Simulation summary

gas-phase reaction SiCl3(CH2CH2CH3) + Si(OOH)(OSiH3)3 → Si(OSiH3)3(OOSiCl2(CH2CH2CH3)) + HCl, second reactant: a molecular model of a hydroperoxide; surface modeled: silica | ωB97X-D3(BJ) | Si-Cl distance (reacting bond in the first reactant): 2.04 Å | Si-Cl Mayer bond order (reacting bond in the first reactant): 1.20 | Hirshfeld charge on the Si in the first reactant: 0.36 e | H-O distance (reacting bond in the second reactant): 0.97 Å | H-O Mayer bond order (reacting bond in the second reactant): 0.96
subsurface interstitial O under the Al(111) surface, 2.0 O atoms/nm², most stable site 2.15 to 4.3 Å deep | rev-vdW-DF2 (remark: this method missed its lab check on pure metals) | absorption energy (O taken from gaseous H2O minus H2, negative if exothermic): -1.38 eV | energy relative to O on the surface: 0.67 eV
TiN(111) covered by a complete O layer continuing the N sublattice, with H on one third of the O atoms, reaction O-H* + Ta(NMe2)5 → O-Ta(NMe2)4* + HNMe2 (Ta(NMe2)5 = pentakis(dimethylamido)tantalum), surface cell area 0.93 nm², p = 10 Pa | transition-state theory on r²SCAN+rVV10 (remark: this method missed its lab check on sticking probabilities; crowded by its periodic images; from a constrained structure, not a true saddle; with estimated vibrations) | log10 of the net rate per site in s⁻¹, ignoring competing reactions (150 °C): -11.0 | log10 of the net rate per site in s⁻¹, ignoring competing reactions (250 °C): -10.0 | log10 of the net rate per site in s⁻¹, ignoring competing reactions (350 °C): -9.3 | log10 of the net rate per site in s⁻¹, ignoring competing reactions (450 °C): -8.8
an NbOI2-type monolayer of NbOBr2, at -2% strain along the metal-oxygen chain axis with the other axis held, relaxed from a polar start | r²SCAN+rVV10 (remark: not checked against measurements; it has no polar well) | valence band maximum relative to the vacuum above (at X): -6.004 eV | conduction band minimum relative to the vacuum above (at Y): -4.957 eV
monoclinic Al3YN4 (Cm), Na-on-Al substitution (Na_{Al}), alloy with ordered site occupancy, 2a crystallographic site with 4 adjacent nitrogen atoms, 1.95 Å away on average | DFT-r2SCAN | unpaired electrons (charge 0): 0.0 | unpaired electrons (charge -1): 1 | unpaired electrons (charge -2): 0.0 | local moment on the Na atom (charge -1, in its PAW sphere): 0.00 μB
amorphous SiO2 with 4.1 OH per nm², O atom (in C3H9HfNO; bonded to H and Hf) of the adsorbed product of the step (O)2Hf(NEtMe)2* + H2O → (O)2Hf(NEtMe)(OH)* + HNEtMe (earlier: Hf(NEtMe)4 binds at O-H and loses NEtMe as HNEtMe, then the grafted group loses NEtMe as HNEtMe to another O-H), coverage 0.69 per nm² | r²SCAN ΔSCF on r²SCAN+rVV10 geometries (remark: its lab check passed, but had no case like this; one small patch, and a learned potential made the glass; the surface is metastable, as it has a lower form; the product may have lower forms) | core-level O 1s binding energy (from the vacuum level of the adsorbate-free surface, calibrated to one measured line): 537.37 eV | core-level O 1s binding-energy shift (relative to the substrate's own line): -0.83 eV | initial-state part of the O 1s shift (relative to the substrate's own line): -0.85 eV | final-state (screening) part of the O 1s shift (relative to the substrate's own line): 0.02 eV
additional N atom in a-Ru50Ta50, in one cell, at the highest saddle of the easiest endless path, with nearby atoms Ru 2.02, Ta 2.03, Ru 2.06, Ta 2.12, Ta 2.21, Ta 2.57 Å away, without zero-point energy | RPBE on rescaled r²SCAN geometries (remark: not checked against measurements; for H in metallic glasses such barriers are mostly above the measured ones; a learned potential made the glass) | activation energy of permeation (per atom, from N2 gas): 0.34 eV | activation energy of diffusion: 1.68 eV
(bis(trimethylsilyl)amido)diethylindium adsorbed on hydroxylated α-Al2O3(0001), with 15.3 bridging OH per nm², 0.73 intact molecules per nm² | r²SCAN+rVV10 | net Bader charge on the adsorbate: -0.01 e | vacuum level shift on adsorption: 0.76 eV
Si in place of one Ru atom 2.2 Å below the Ru/Si-terminated CsCl-type RuSi(110) surface | r²SCAN+rVV10 on rescaled rev-vdW-DF2 geometries (remark: the same calculation in rev-vdW-DF2 missed its lab check on pure metals; metastable, as a structure with a displaced host atom lies lower) | substitution energy (Si taken from solid Si, Ru returned to solid Ru): 2.86 eV | segregation energy (from the like site 4.2 Å deep, negative if this site is favored): -0.98 eV
monoclinic Al7ScN8 (Cm), Sb-on-Al substitution (Sb_{Al}), alloy with ordered site occupancy, 2a crystallographic site with 4 adjacent nitrogen atoms, 1.91 Å away on average | r²SCAN with HSE06 band edges (remark: the host's gap may be too narrow) | transition level above valence band (0/-1): 4.26 eV | transition level below conduction band (0/-1): 1.08 eV | transition level above valence band (-1/-2): 4.52 eV | transition level below conduction band (-1/-2): 0.83 eV
dissociative electron attachment to gas-phase Pt(PF3)3 forming PF3⁻ and Pt(PF3)2 | B2GP-PLYP-D3(BJ)//ωB97X-D3(BJ) (remark: not checked against measurements) | thermochemical threshold energy at 0 K: 1.76 eV
gas-phase electron-impact dissociative ionization e + InF(NH2) → InF⁺ + NH2 + 2e | B2GP-PLYP-D3(BJ)//ωB97X-D3(BJ) (remark: not checked against measurements) | thermochemical threshold energy at 0 K: 10.81 eV